{"formula": "Cr2AgSe4", "sg": "I41/amd", "case": "Pd_Ag center, 1 in 4", "xc": "PBEsol", "lattice constant a [Å]": 7.395, "unit cell dimension c [Å]": 10.48, "average distance from the dopant site to its 4 nearest neighbors [Å]": 2.442, "per-atom volume change ΔV/V_0 [%]": -1.208}
{"formula": "NbIn", "sg": "I4/mmm", "xc": "r2SCAN", "lattice constant a [Å]": 9.967, "unit cell dimension c [Å]": 3.431}
{"formula": "Ge2Si", "sg": "P1", "case": "P_Ge center (site 2 of 8), 1 in 16", "xc": "r2SCAN", "lattice constant a [Å]": 3.982, "lattice constant b [Å]": 6.431, "unit cell dimension c [Å]": 10.32, "average distance from the dopant site to its 4 nearest neighbors [Å]": 2.372, "per-atom volume change ΔV/V_0 [%]": -0.810}
{"formula": "As2S5", "sg": "C2/c", "xc": "r2SCAN+D3(BJ)", "lattice constant a [Å]": 14.23, "lattice constant b [Å]": 8.629, "unit cell dimension c [Å]": 6.197}
{"formula": "SrIrSi", "sg": "P213", "xc": "r2SCAN", "lattice constant a [Å]": 6.480, "ρ_calc [g/cm³]": 7.517, "mean nearest-neighbour distance [Å]": 2.569, "shortest interatomic distance [Å]": 2.330}
{"formula": "ordered Hf0.4Zr0.6Se2", "sg": "P-1", "case": "As_Se center (site 3 of 5), 1 in 20", "xc": "r2SCAN+D3(BJ)", "lattice constant a [Å]": 3.774, "lattice constant b [Å]": 8.924, "unit cell dimension c [Å]": 11.71, "average distance from the dopant site to its 3 nearest neighbors [Å]": 2.643, "per-atom volume change ΔV/V_0 [%]": -1.571}
{"formula": "MgFe2", "sg": "Fd-3m", "case": "Cu_Mg center, 1 in 8", "xc": "PBEsol", "lattice constant a [Å]": 6.734, "average distance from the dopant site to its 16 nearest neighbors [Å]": 2.794, "per-atom volume change ΔV/V_0 [%]": -1.071}
{"formula": "YAuIn", "sg": "P31m", "xc": "r2SCAN", "lattice constant a [Å]": 7.674, "unit cell dimension c [Å]": 4.026}